Calculated properties

When hexagonal GaN (ε_biax = +3% in the (0001) plane) is calculated with DFT-PBE, the lattice constant a is 3.315 Å, the lattice constant c is 5.176 Å, the density is 5.643 g/cm³, the mean distance to the nearest neighbour is 1.982 Å, the shortest distance from N to its first shell of neighbours is 1.982 Å and the longest distance from N to its first shell of neighbours is 2.008 Å. Experiment gives unstrained GaN (P63mc) a = 3.189, c = 5.186 Å (300 K). Experiment gives unstrained GaN (hexagonal, P63mc) a density of 6.1 g/cm³ (293 K).
We ran DFT-PBE on Cs₄AgInH₈ [Cmmm] and found that its lattice constant a is 8.860 Å, its lattice constant b is 8.913 Å, its lattice constant c is 9.781 Å, its density is 3.278 g/cm³ and its mean distance to the nearest neighbour is 2.196 Å.
We ran DFT-PBE on MgZn₂O₃ [Imm2] and found that its lattice constant a is 3.278 Å, its lattice constant b is 9.798 Å, its lattice constant c is 4.599 Å, its density is 4.566 g/cm³ and its mean distance to the nearest neighbour is 1.991 Å.
We ran DFT-PBEsol on InGaAl₂Sb₄ [P3m1] (ε_biax = -3% in the (0001) plane) and found that its lattice constant a is 4.272 Å, its lattice constant c is 14.71 Å, its density is 5.181 g/cm³, its mean distance to the nearest neighbour is 2.646 Å, its shortest distance from Sb to its first shell of neighbours is 2.629 Å and its longest distance from Sb to its first shell of neighbours is 2.799 Å.